Simulation summary

| compound | symmetry | system | method | result |
|---|---|---|---|---|
| Pd2Ta5Mo2N6 | R3m | - | r²SCAN+rVV10 | bulk elastic modulus 300 GPa |
| CdIn35Bi35O | Pm | no spin | r²SCAN+rVV10 | crystallographic density Dx 8.74 g/cm3; cohesive energy (E_coh) 2.62 eV/atom; electronic DOS g(EF) 0.236 per eV per atom |
| Nd3BeAlSe3S4 | P6_3mc | phosphorus on the sulfur site | the study of a defect (r²SCAN, against HSE06's band edges) | energy of formation of the defect with the Fermi energy at the gap centre, in the growth limit that favours it 1.21 eV |
| InBN2 | I-42d | (110) slab | DFT-r2SCAN | VBM depth below vacuum 5.2 eV |